First-principles data

Crystal	Symmetry	System	Functional	Remark	Energy of substitution [eV]
BaSrPd2P2	P-3m1	selenium replacing phosphorus, substituted fraction x = 1/8	MS2	doubtful: it includes the strain energy of another functional's geometry	-0.9
In2Ga2AlSb5	I-4m2	silicon replacing gallium, substituted fraction x = 1/6	HSE06	doubtful: it includes the strain energy of another functional's geometry	1.7